- gaseous dichloro(methyl)aluminium (AlMeCl2), C atom (bonded to 3 H and Al), gas phase, single molecule: CCSD(T) with a fixed core hole on r2SCAN+rVV10 geometries (remark: its lab check passed, but lacked some of these elements) core-level C 1s binding-energy shift (relative to C bonded to 4 H in gaseous CH4) -0.53 eV
- (110)-oriented silicon in which every top surface atom carries one F atom, etch step (*Si)(*SiF)2SiF + H(g) → Si-H-Si, with the radical bridging the two atoms whose bond has parted (H• breaking the Si-Si chain bond), 1.25 nm² surface cell: r2SCAN+rVV10 change in the cell's outward dipole (after the step, with any gaseous product gone, from the surface before the step) 0.11 e Å
- low-cristobalite SiO₂(101) (single-silanol coverage: 4.9 nm⁻²), loss peak (mostly the O-H stretch of weakly hydrogen-bonded OH bonded to Si; the higher in wavenumber of 2 such) in the infrared difference spectrum (after less before, reacting groups only, field normal to the surface, 20 cm-1 line width) of the step O-H* + HfCp(NMe2)3 → O-Hf(C5H5)(NMe2)2* + HNMe2, cell area 1.6 nm²: r2SCAN+rVV10 (remark: such values missed their lab check in r2SCAN+rVV10; the product may have lower forms) harmonic wavenumber 3773 cm-1
- the intermediate in the aqueous cleavage of the Si-N bond of Si(NHSiH3)(NH2)2-NHSiH3 (a cluster model of silicon nitride) by HO2⁻ (keeping its O-O bond), 3 further explicit waters, etchant at 1 mol/L, associative path; at this point: adduct: B3LYP-D4/C-PCM Si-N distance (bond to the leaving group) 1.786 Å, Si-O distance (new bond) 1.909 Å, angle between the new bond and the bond to the leaving group 85 degrees
- aqueous conversion of [BaBr(H2O)7]⁺ (distorted dodecahedral, singlet) to [BaBr(H2O)6]⁺ (pentagonal bipyramidal, singlet), H₂O(l) used to balance the equation: PBE0-D3(BJ)/SMD//B3LYP-D4 with no outer waters (remark: not checked against measurements) standard Gibbs energy change at 25 °C 7.5 kJ/mol
- the aqueous cleavage of the Sn-O bond of Sn(CH3)(OH)2-OSn(OH)2CH3 (a cluster model of a tin-oxo resist) by H2O2 (keeping its O-O bond), 3 further explicit waters, etchant at 1 mol/L, a path on which the metal first binds the new group: ωB97M-V/SMD//B3LYP-D4 (remark: this method missed its lab check; includes the metal's uptake of water; the metal may hold too few waters; forms with a further bridge, which can be much lower, were left out) Gibbs energy of the product complex relative to the separated reactants (25 °C) -3.3 kJ/mol
- Co(Me-amd)2 adsorbed on Co/Si-terminated CoSi(100) precovered with 14.1 Si per nm², 1.56 nm² cell, Me-amd: N,N'-dimethylacetamidinate: rev-vdW-DF2 (remark: this method missed its lab check on clean surfaces; the surface itself rearranges; the clean surface was searched harder than the layer) change in adsorption energy from the clean surface (positive if weaker) 0.85 eV
- SiO₂/GaN (polar faces), Si atom (bonded to 3 O at 1.56 Å; 2.1 Å from the defect's centre; 3.9 Å into the amorphous SiO2 from the interface at the Ga face (0001) of GaN) at an O vacancy (charge +2; 2.5 Å into the amorphous SiO2 from the interface at the Ga face (0001) of GaN) in a stack: HSE06 ΔSCF (remark: atoms' shifts narrowly missed their lab check; one small model of the interface; a bond of the stack has broken; this charge may be bound only by the small cell; the frozen core made Si's shifts 12% too large in test molecules) core-level Si 2p binding-energy shift (relative to the same atom without the defect) 2.74 eV
- orthorhombic rhodium silicide (#62), unsupported 0.46-nm-thick nanosheet with (010) faces, made, 3-layer slab: RPBE on rescaled r2SCAN geometries (remark: this method missed its lab check on elements' work functions) work function 4.72 eV
- layered hexagonal (held flat) GaN with Zn on 16.7% of the cation sites and Hf on 16.7% of the cation sites, clamped to the wurtzite phase's (0001) plane at -2% biaxial strain, one quasi-random Ga32Zn8Hf8N48 cell: r2SCAN meta-GGA (remark: not checked against measurements) energy relative to the wurtzite film 463.5 meV per formula unit
- reaction tmm* → CH2C(CH)CH2* + H* on Hf/N-terminated HfN(100), tmm: trimethylenemethane: RPBE//rev-vdW-DF2 activation barrier from the adsorbed reactant 1.68 eV
- bare Pd(111) slab, C atom (bonded to N and 2 C, and to Pd of the surface) of intact adsorbed aniline, at a coverage of 0.95/nm²: r2SCAN ΔSCF on r2SCAN+rVV10 geometries (remark: not checked against measurements) core-level C 1s binding-energy shift (relative to C bonded to N and 2 C in gaseous aniline, after adding the adsorbate-free surface's work function) -0.49 eV, initial-state part of the C 1s shift (relative to C bonded to N and 2 C in gaseous aniline, after adding the adsorbate-free surface's work function) 2.57 eV, final-state (screening) part of the C 1s shift (relative to C bonded to N and 2 C in gaseous aniline, after adding the adsorbate-free surface's work function) -3.06 eV
- Ta4N5 (I4/m), interstitial H, another low site, H next to 1 N, 1.22 Å from the nearest ideal N site: RPBE on rescaled r2SCAN geometries (remark: not checked against measurements) relative energy (above r2SCAN's most stable site, which has H next to 1 N; without zero-point energy) -0.06 eV
- wurtzite aluminum nitride (#186), pair made of Ca replacing Al and Ti replacing Al (Ca_Al–Ti_Al), most stable geometry for each charge state: HSE06 hybrid DFT (remark: its two charges lie on unlike sites or axes; not checked against measurements) transition level above the valence band top at a hydrostatic volume change of -1.5% (+1/0) 0.545 eV, transition level above the valence band top at a hydrostatic volume change of +1.5% (+1/0) 0.545 eV, transition level above the valence band top at -2% biaxial strain in the (001) plane (+1/0) 0.767 eV, transition level above the valence band top at +2% biaxial strain in the (001) plane (+1/0) 0.327 eV, transition level above the valence band top at -1% strain under uniaxial stress along [100] in the most favourable orientation (+1/0) 0.589 eV, transition level above the valence band top at +1% strain under uniaxial stress along [100] in the most favourable orientation (+1/0) 0.513 eV
- beta-gallium oxide, pair made of Li replacing Ga and a vacant O site (Li_Ga–Va_O), with the Ga site 4-coordinated by O (⟨d⟩ = 1.84 Å) and the O site 3-coordinated by Ga (⟨d⟩ = 1.91 Å), net spin moment 1 μ_B at q = +1, 0 μ_B at q = 0: DD-r2SCAN + one-dimensional multiphonon theory with HSE06 coupling (remark: other routes probably dominate; such values missed their lab check badly, and real capture can be far faster) direct multiphonon capture cross-section at 300 K (electron capture at charge +1) 2.7e-24 cm²
- amorphous 1:3:2 indium-gallium-zinc oxide, Zn atom (bonded to 4 O; 2.85 Å from the defect) at an O vacancy holding two H (charge +2; as one H on metal and a hydroxyl; the missing O was bonded to 1 Ga and 3 Zn; nearest metals Zn at 1.8 Å, Zn at 1.9 Å, Ga at 2.2 Å, Zn at 2.9 Å and Ga at 3.3 Å): HSE06 on r2SCAN geometries (remark: such values missed their lab check; a learned potential made the glass) quadrupole coupling C_Q of ⁶⁷Zn 35.8 MHz
- ZnSe (F-43m) with Na on 1.56% of the Zn sites (3.4×10²⁰ cm⁻³), periodic array of neutral dopants, at the undoped r2SCAN lattice, no spin-orbit coupling: TASK on r2SCAN geometries (remark: not checked against measurements) Fermi level below the valence band edge 0.081 eV, Fermi level below the conduction band edge 2.886 eV
- F interstitial in amorphous In-Ga-Zn-O (In:Ga:Zn = 5:1:6), site where it relaxes to a fluoride ion at charge -1, F bonded to Ga at 2.02 Å, In at 2.33 Å, Zn at 2.45 Å, E_F at the conduction band bottom, against ½F₂: HSE06 (relaxed in HSE06) (remark: a learned potential made the glass; not checked against measurements; one site in one model; includes a lasting rearrangement of the glass) formation energy (charge -1) -3.13 eV
- indium gallium oxide (amorphous, 2 In per 1 Ga), O atom (bonded to 2 In and 1 Ga; 1.99 Å from the defect) at interstitial H (charge -1; as a hydroxyl; nearest metals Ga at 2.6 Å, In at 2.7 Å, In at 2.7 Å, In at 2.8 Å and Ga at 3.0 Å): r2SCAN meta-GGA (remark: such values missed their lab check; a learned potential made the glass; it may ionize in a larger cell; metals trap two of the electrons, and in HSE06 such forms are almost never as stable as charge +1; the sign means little, as η is near 1) quadrupole coupling C_Q of ¹⁷O -3.85 MHz, field-gradient asymmetry η 0.98
- gas-phase silylation Ti(CH3)2Cp2 + Si2H6 → Ti(SiH3)(CH3)Cp2 + SiH3CH3: transition-state theory with Eckart tunneling on ωB97M-V//ωB97X-D3(BJ) (remark: not checked against measurements; part of the path wasn't followed, so the barrier may be higher) log10 of the reaction probability per collision (100 °C, high-pressure limit) -32.5, log10 of the reaction probability per collision (200 °C, high-pressure limit) -26.8, log10 of the reaction probability per collision (300 °C, high-pressure limit) -23.1, log10 of the reaction probability per collision (400 °C, high-pressure limit) -20.5
- tetragonal tantalum phosphide (#109), unsupported 0.57-nm-thick nanosheet with (001) faces, made, asymmetric slab of 4 atomic layers, ordered O adlayer (9 atoms/nm²) on the Ta-terminated top surface, 300 K, transport along the lower-conductivity in-plane <100> direction: PBEsol on rescaled r2SCAN geometries (remark: not checked against measurements; for the clean film: functionals differ widely on its moments) ratio to the clean film's ballistic conductance (along the same crystal direction) 0.556
- HfO2 (Pca21), N on O's site next to Sr on Hf's site, charge +1, at a 3-fold site of O, C1 symmetry: PBEsol at r2SCAN's lattice (remark: the structure may be metastable in r2SCAN) mean distance from N to 2 O neighbours (for the defect's N) 1.462 Å
- wurtzite ZnO (P63mc), Be migration by the vacancy mechanism, path: the lowest for long-range travel, on Zn's site, paired with a vacancy of Zn, charge -2: DFT (PBEsol) (remark: a rival form or path lies close; not checked against measurements) lowest principal value of the saddle's elastic dipole less the ground state's orientation average (positive if it expands the crystal) 5.0 eV, middle principal value of the saddle's elastic dipole less the ground state's orientation average (positive if it expands the crystal) 6.1 eV, highest principal value of the saddle's elastic dipole less the ground state's orientation average (positive if it expands the crystal) 8.0 eV
- reaction of Si(OH)₃(SiH(SiH₃)₂) with HF in water to yield SiF(OH)₃ and SiH₂(SiH₃)₂, in pure water, 1 M undissociated molecules, continuum solvation only: ωB97M-V/C-PCM//B3LYP-D4 (remark: checked against only a few measurements) Gibbs energy of reaction at 25 °C -156.1 kJ/mol